Calculated properties

| Compound | Space group | System | Method | Remark | Zn's acceptor level above the valence-band top [eV] | Defect's deepest level, from the nearer band edge [eV] |
|---|---|---|---|---|---|---|
| Al2Te2Se | #36 | Zn_Al | r2SCAN+rVV10, against HSE06's band edges | - | 0.46 | 0.46 |
| TmMg2SbN4 | #13 | Zn_Tm | r2SCAN+rVV10, against HSE06's band edges | with a trapped carrier that spread in a larger cell; 4f levels left out | 0.22 | 0.22 |